Calculated properties

At the optB88-vdW level, L12 Pd3Fe in Pm-3m (remark: doubtful) shows a mean carrier speed at the Fermi energy of 2.768 10⁵ m/s.